First-principles data

Task: estimate the r2SCAN+rVV10 result for the (110) surface of Sr2Ni3 in Cmce (4.5 Å film).
Answer: γ_surf 0.82 J/m^2